| Compound | System | Theory | Remark | Thermodynamic transition level ε(+2/+1) relative to the valence band maximum of amorphous ZrO2 [eV] | E_c − E(+2/+1), amorphous ZrO2 [eV] | Thermodynamic transition level ε(+2/+1) relative to the valence band maximum of amorphous Al2O3 [eV] | E_c − E(+2/+1), amorphous Al2O3 [eV] |
|---|---|---|---|---|---|---|---|
| V_O near the a-ZrO2/a-Al2O3 interface | a-ZrO2 side, 0.6 Å from interface 2, local coordination 1 Al + 3 Zr | HSE06 | one site in one model; a metastable level; a nearby site is lower; a lower state of another sort isn't counted; a lower structure may be missing; this method missed its lab check | 3.55 | 1.51 | 3.15 | 2.28 |